Calculated properties

DFT (r2SCAN) gives a Ga atom (bonded to 4 O; to 5 O without the defect; 2.20 Å from the defect) at an O vacancy holding one H (charge +1; as H on metal; the missing O was bonded to 4 Ga; nearest metals Ga at 1.9 Å, Ga at 2.2 Å, Ga at 2.3 Å, Ga at 2.5 Å and Ga at 3.3 Å) in amorphous indium gallium oxide with an atomic In:Ga ratio of 1:5 (remark: such values missed their lab check; a learned potential made the glass) a ⁷¹Ga NMR quadrupolar coupling parameter C_Q of 16.1 MHz and an asymmetry parameter of the nuclear quadrupole interaction of 0.34.
DFT (r2SCAN) predicts that a Ga atom (bonded to 4 O; 3.93 Å from the defect) at interstitial H (charge -1; as a hydroxyl; nearest metals Ga at 2.4 Å, Ga at 2.5 Å, Ga at 2.5 Å, Ga at 2.7 Å and Ga at 2.9 Å) in amorphous Ga-Zn oxide (Ga:Zn = 5:1) (remark: such values missed their lab check; a learned potential made the glass; metals trap two of the electrons; includes a lasting rearrangement of the glass) has a ⁷¹Ga NMR quadrupolar coupling parameter C_Q of -10.4 MHz and an asymmetry parameter of the nuclear quadrupole interaction of 0.65.
LAK on r2SCAN geometries gives a Ga atom (bonded to 4 O; 3.09 Å from the defect) at an O vacancy (charge 0; the missing O was bonded to 3 Ga; nearest metals Ga at 1.6 Å, Ga at 1.8 Å, Ga at 2.1 Å, Ga at 3.1 Å and Ga at 3.3 Å) in amorphous Ga2O3 (remark: such values missed their lab check; a learned potential made the glass) a ⁷¹Ga NMR quadrupolar coupling parameter C_Q of 17.9 MHz.
DFT (r2SCAN) predicts that a Ga atom (bonded to 5 O at 1.81 to 2.08 Å) in amorphous Ga-Zn oxide (Ga:Zn = 2:1) (defect-free, quenched sample 4) (remark: such values missed their lab check; a learned potential made the glass) has a ⁷¹Ga NMR quadrupolar coupling parameter C_Q of -19.4 MHz and an asymmetry parameter of the nuclear quadrupole interaction of 0.77.
HSE06 on r2SCAN geometries gives a Ga atom (bonded to 5 O at 1.86 to 2.14 Å) in amorphous gallium zinc oxide with an atomic Ga:Zn ratio of 1:1 (undefected host, quenched structure no. 4) (remark: such values missed their lab check; a learned potential made the glass) a ⁷¹Ga NMR quadrupolar coupling parameter C_Q of 13.0 MHz.